Formula	Symmetry	Theory	Remark	Result
Au1 Ca1 Ga2 Pd1	I-4m2	optB88-vdW	-	density of states N(E) averaged over approximately E_F ± 0.2 eV 0.440 states/eV per atom
Hg1 Se4 Te1 Zn4	Imm2	r2SCAN	without LO-TO splitting	highest-frequency Γ mode without LO–TO splitting 222 cm^-1